Crystal	Method	Remark	Edge-diffusion jump rate per path along the base of the step at 25 °C [s⁻¹]	Edge-diffusion jump rate per path along the base of the step at 100 °C [s⁻¹]	Edge-diffusion jump rate per path along the base of the step at 250 °C [s⁻¹]	Edge-diffusion jump rate per path along the base of the step at 400 °C [s⁻¹]
isolated Zr adatom on Rh(111) at an A step (square microfacet)	transition-state theory on PBEsol	the same calculation in r2SCAN+rVV10 missed its lab check on barriers	680000	1.4e+07	4.7e+08	3.3e+09
lone Ir adatom on stepped Os(0001) at the B step (triangular microfacet)	transition-state theory on r2SCAN+rVV10	this method missed its lab check on barriers	0.0020	1.7	3600	250000
lone Ti adatom on stepped Hf(0001) at the B step (triangular microfacet)	transition-state theory on RPBE with PBEsol's prefactor	the same calculation in r2SCAN+rVV10 missed its lab check on barriers; functionals disagree on its spin; only a scale, as the barrier is under 3 kT	1.3e+11	2.2e+11	4.3e+11	6.3e+11
a single W adatom at an A step (with a square microfacet) of Re(0001)	transition-state theory on r2SCAN+rVV10	this method missed its lab check on barriers	0.014	11	20000	1.3e+06